{"compound": "trigonal Al3PAs2", "space_group": "No. 156", "system": "biaxial ε_∥ = +2.4%, (0001) plane", "method": "PBEsol", "energy relative to the unstrained cell [meV/atom]": 12.65, "mean in-plane stress, positive in tension [GPa]": 3.728}
{"compound": "tetragonal NbAu3", "space_group": "No. 129", "system": "lattice parameters set to VAu3 values", "method": "r2SCAN", "lowest optical phonon at the zone centre (negative if imaginary) [cm⁻¹]": -128.7}
{"compound": "trigonal Zn2SeTe", "space_group": "No. 156", "method": "MACE-MPA-0+D3(BJ) (machine-learned potential)", "lowest optical phonon at the zone centre (negative if imaginary) [cm⁻¹]": 42.34}
{"compound": "monoclinic Cd2Sb2O7", "space_group": "No. 12", "method": "Hartree-Fock", "elastic Debye temperature [K]": 316.5}
{"compound": "monoclinic RbAgAlF6", "space_group": "No. 5", "method": "PBEsol", "volume [Å³/atom]": 17.0}
{"compound": "tetragonal SrMg2CuGa", "space_group": "No. 107", "method": "PBEsol", "lowest optical phonon at the zone centre (negative if imaginary) [cm⁻¹]": 99.42}
{"compound": "orthorhombic Mo3W5", "space_group": "No. 65", "method": "r2SCAN", "electron-phonon coupling constant λ": 0.313, "electrons' mean free path at 300 K [nm]": 15.20}
{"compound": "orthorhombic Ba6NaCd2In3", "space_group": "No. 71", "system": "biaxial ε_∥ = +1%, (010) plane", "method": "r2SCAN", "lattice constant a [Å]": 6.103, "lattice constant b [Å]": 8.529, "lattice constant c [Å]": 18.34, "density [g/cm³]": 4.926, "mean distance to the nearest neighbour [Å]": 3.679, "shortest distance from Na to its first shell of neighbours [Å]": 3.797}
{"compound": "trigonal Co2Sn3", "space_group": "No. 164", "method": "r2SCAN", "energy of formation [eV/atom]": 0.17}
{"compound": "trigonal La3Sb2Te", "space_group": "No. 164", "method": "LDA", "density of states within about 0.2 eV of the Fermi level [states/eV per atom]": 0.360}
{"compound": "tetragonal ScRhZn2", "space_group": "No. 139", "method": "PBEsol", "resistivity times mean free path, ρλ (mean over directions) [10⁻¹⁶ Ω m²]": 12.71, "resistivity times mean free path, ρλ (in the basal plane) [10⁻¹⁶ Ω m²]": 11.14, "resistivity times mean free path, ρλ (along c) [10⁻¹⁶ Ω m²]": 17.71, "Poisson's ratio (Hill average)": 0.339, "longitudinal speed of sound in a polycrystal [km/s]": 5.034, "transverse speed of sound in a polycrystal [km/s]": 2.487}
{"compound": "YRhCoP2", "space_group": "I-4m2", "method": "SevenNet-0 (machine-learned potential)", "remark": "not the ground state", "shear modulus (Hill average) [GPa]": 47.07, "Young's modulus (Hill average) [GPa]": 128.2, "elastic constant C11 [GPa]": 230.1, "elastic constant C12 [GPa]": 112.7, "elastic constant C13 [GPa]": 123.8, "elastic constant C33 [GPa]": 213.2}